First-principles data

amorphous InGaZnO4 quenched at 270 K/ps, In atom (bonded to 5 O; to 6 O without the defect; 2.26 Å from the defect) at an O vacancy (charge 0; the missing O was bonded to 2 In, 1 Ga and 1 Zn; nearest metals Ga at 1.6 Å, In at 1.9 Å, Zn at 2.0 Å, In at 2.3 Å and In at 3.6 Å) by LAK on r2SCAN geometries (remark: such values missed their lab check, which had only other elements; a learned potential made the glass) => ¹¹⁵In quadrupolar coupling constant C_Q 217 MHz